* Ti₂Ni, film, in (101) orientation,, ~14 Å thick ({310} of the parent cubic lattice), outermost Ti replaced by Nb: DFT-LDA work function Φ 3.44 eV